{"compound": "BaLa2S4", "space_group": "I-42d", "method": "r2SCAN + SOC", "spin splitting of the valence band [meV]": 0.00, "conduction-band spin splitting [meV]": 0.00}